Simulation summary

Task: estimate the r2SCAN shifted to the HSE06 gap result for stringhamite (CaCuSiO4·H2O).
Answer: RI (long-wavelength limit) 1.69, ε_∞ 2.87, refractive index at 589 nm 1.72, birefringence in the long-wavelength limit 0.023, refractive-index anisotropy at 589 nm 0.031 and Abbe number 37
In the lab, it shows a refractive index of 1.717 (stringhamite, at 589 nm, middle principal value).

Task: estimate the r2SCAN shifted to the HSE06 gap result for Hf3Pt3As4 [I-43d, cubic].
Answer: RI (long-wavelength limit) 4.45, ε_∞ 19.8, refractive index at 589 nm 6.57, threshold energy for direct absorption of 1 per micrometer 1.86 eV, calculated energy difference ΔE (absorption onset minus band gap) 0.21 eV and threshold energy for direct absorption of 10 per micrometer 1.89 eV